Calculated properties

Formula; Symmetry; Theory; Remark; Energy of mixing from ScCuO2 and InCuO2 in the R-3m structure [meV/atom]
ScIn2Cu3O6 (scandium indium copper oxide); C2/m; LDA+U; -; 25.90
Sc2InCu3O6 (scandium indium copper oxide); C2/m; HSE06; doubtful: it includes the strain energy of another functional's geometry; 18.02